r2SCAN+U shifted to the HSE06 gap run on FeNi2AsO6 (space group R3) finished: refractive index at 589 nm (across c) = 2.28, refractive index at 589 nm (along c) = 2.25
r2SCAN+rVV10 shifted to the HSE06 gap run on CsTbS2 (space group R-3m) finished: refractive index at 589 nm (across c) = 2.30, refractive index at 589 nm (along c) = 2.23
r2SCAN+rVV10 shifted to the HSE06 gap run on TiC2N6H12F6 (space group C2/m) finished: refractive index at 589 nm (perpendicular to the ab plane) = 1.46, refractive index at 589 nm (along a) = 1.60, refractive index at 589 nm (along b) = 1.60
r2SCAN+rVV10 shifted to the HSE06 gap run on C9H5O5Re (space group P-1) finished: refractive index at 589 nm (at 42° from a) = 1.91, refractive index at 589 nm (at 43° from c) = 1.94, refractive index at 589 nm (at 32° from b) = 1.99
r2SCAN shifted to the HSE06 gap run on Hf2ON2 (space group P1) finished: refractive index at 589 nm (at 47° from c) = 2.55, refractive index at 589 nm (at 27° from a) = 2.56, refractive index at 589 nm (nearly perpendicular to the ac plane) = 2.58
r2SCAN+rVV10 shifted to the HSE06 gap run on SrH4P2O8 (space group P1) finished: refractive index at 589 nm (at 39° from b) = 1.55, refractive index at 589 nm (at 14° from a) = 1.59, refractive index at 589 nm (at 51° from b) = 1.60
r2SCAN shifted to the HSE06 gap run on NbCa2Na3S6 (space group C2/m) finished: refractive index at 589 nm (at 31° from c) = 3.00, refractive index at 589 nm (along b) = 3.18, refractive index at 589 nm (at 12° from a) = 3.23
r2SCAN shifted to the HSE06 gap + spin-orbit coupling run on BiMg2O2(PO4) (space group Cmcm) finished: refractive index at 589 nm (along a) = 1.89, refractive index at 589 nm (along b) = 1.83, refractive index at 589 nm (along c) = 1.93
r2SCAN+rVV10 shifted to the HSE06 gap run on BiBa2Br (space group R-3m) finished: refractive index at 589 nm (across c) = 2.99, refractive index at 589 nm (along c) = 3.13
r2SCAN+rVV10 shifted to the HSE06 gap run on Bi2Te2S (space group R3m) finished: refractive index at 589 nm (across c) = 6.68, refractive index at 589 nm (along c) = 6.06
r2SCAN shifted to the HSE06 gap run on Na3Sc2RhO6 (space group C2/m) finished: refractive index at 589 nm (perpendicular to the ab plane) = 1.91, refractive index at 589 nm (along a) = 2.09, refractive index at 589 nm (along b) = 2.09
r2SCAN shifted to the HSE06 gap run on YCu3O2(SeO3)2Cl (space group Pmmn) finished: refractive index at 589 nm (along a) = 2.02, refractive index at 589 nm (along b) = 2.00, refractive index at 589 nm (along c) = 1.94
r2SCAN shifted to the HSE06 gap run on IrRuBaO6 (space group P312) finished: refractive index at 589 nm (across c) = 4.91, refractive index at 589 nm (along c) = 3.04
r2SCAN+rVV10 shifted to the HSE06 gap run on Bi2Rb8Se (space group Immm) finished: refractive index at 589 nm (along a) = 3.05, refractive index at 589 nm (along b) = 3.23, refractive index at 589 nm (along c) = 2.91
r2SCAN shifted to the HSE06 gap run on NpCrBa2S6 (space group C2/m) finished: refractive index at 589 nm (at 12° from c) = 2.87, refractive index at 589 nm (along b) = 2.90, refractive index at 589 nm (at 24° from a) = 3.07
r2SCAN+U shifted to the HSE06 gap run on MoYF6 (space group R-3) finished: refractive index at 589 nm (across c) = 1.50, refractive index at 589 nm (along c) = 1.51
r2SCAN+rVV10 shifted to the HSE06 gap run on TlPaCl5 (space group C2/c) finished: refractive index at 589 nm (at 24° from c) = 1.80, refractive index at 589 nm (along b) = 1.85, refractive index at 589 nm (at 48° from a) = 1.86
r2SCAN shifted to the HSE06 gap run on Cu3Mo2O10H2 (space group P21/c) finished: refractive index at 589 nm (at 11° from c) = 1.97, refractive index at 589 nm (at 29° from a) = 2.00, refractive index at 589 nm (along b) = 2.03 [observed: refractive index = 2.002 (lindgrenite, at 589 nm)]
r2SCAN+U shifted to the HSE06 gap run on Tutton salt Rb2Mn(SeO4)2·6H2O finished: refractive index at 589 nm (nearly perpendicular to the bc plane) = 1.55, refractive index at 589 nm (along b) = 1.56, refractive index at 589 nm (at 5° from c) = 1.56
r2SCAN+U+rVV10 shifted to the HSE06 gap run on CrLi3Na3Br8 (space group C2/m) finished: refractive index at 589 nm (at 57° from a) = 1.76, refractive index at 589 nm (at 29° from c) = 1.79, refractive index at 589 nm (at 20° from b) = 1.79
r2SCAN+U shifted to the HSE06 gap run on V2Mn2MgO8 (space group Amm2) finished: refractive index at 589 nm (along a) = 2.12, refractive index at 589 nm (along b) = 2.17, refractive index at 589 nm (along c) = 2.22
r2SCAN shifted to the HSE06 gap run on KLiWO4·H2O (space group Pbca) finished: refractive index at 589 nm (along a) = 1.71, refractive index at 589 nm (along b) = 1.73, refractive index at 589 nm (along c) = 1.70
r2SCAN shifted to the HSE06 gap run on NaDyP2S6 (space group P-1) finished: refractive index at 589 nm (at 48° from b) = 2.28, refractive index at 589 nm (at 38° from a) = 2.37, refractive index at 589 nm (at 37° from c) = 2.51
r2SCAN+rVV10 shifted to the HSE06 gap run on ThCs2Cl6 (space group P-3m1) finished: refractive index at 589 nm (across c) = 1.75, refractive index at 589 nm (along c) = 1.73
r2SCAN+U shifted to the HSE06 gap run on VOF2 (space group P1) finished: refractive index at 589 nm (at 44° from b) = 1.68, refractive index at 589 nm (at 37° from a) = 1.85, refractive index at 589 nm (at 46° from b) = 2.19
r2SCAN+rVV10 shifted to the HSE06 gap run on ordered Sn0.75Ge0.25Se (space group Pmn21) finished: refractive index at 589 nm (along a) = 5.75, refractive index at 589 nm (along b) = 4.86, refractive index at 589 nm (along c) = 5.23
r2SCAN shifted to the HSE06 gap + spin-orbit coupling run on Au3Rb2Cs (space group P4/mmm) finished: refractive index at 589 nm (across c) = 3.21, refractive index at 589 nm (along c) = 3.24
r2SCAN+rVV10 shifted to the HSE06 gap run on ordered FeTe0.75Se0.25 (space group P1) finished: refractive index at 589 nm (at 6° from b) = 3.23, refractive index at 589 nm (at 5° from c) = 4.18, refractive index at 589 nm (perpendicular to the bc plane) = 4.57
r2SCAN shifted to the HSE06 gap run on ScCuS2 (space group C2/m) finished: refractive index at 589 nm (at 6° from c) = 3.20, refractive index at 589 nm (along b) = 3.28, refractive index at 589 nm (nearly perpendicular to the bc plane) = 3.43
r2SCAN+U+rVV10 shifted to the HSE06 gap run on ZrFeBr6 (space group C2/c) finished: refractive index at 589 nm (at 16° from c) = 2.17, refractive index at 589 nm (at 16° from a) = 2.23, refractive index at 589 nm (along b) = 2.23
r2SCAN+rVV10 shifted to the HSE06 gap run on C19H31ClN2O (space group P1) finished: refractive index at 589 nm (at 16° from b) = 1.59, refractive index at 589 nm (at 25° from a) = 1.68, refractive index at 589 nm (at 24° from c) = 1.72
r2SCAN shifted to the HSE06 gap run on Am2Be2SiO7 (space group P-421m) finished: refractive index at 589 nm (across c) = 1.93, refractive index at 589 nm (along c) = 1.85